First-principles data

## Nb2Ru3Si2 (space group R3m)
r²SCAN results
electrons per atom (filled shells, Nb 4d): 4.0
band centre from the valence band top (filled shells, Nb 4d): -2.91 eV
electrons per atom (filled shells, Ru 4d): 7.4
band centre from the valence band top (filled shells, Ru 4d): -2.81 eV
electrons per atom (filled shells, Si 3p): 2.8
band centre from the valence band top (filled shells, Si 3p): -3.68 eV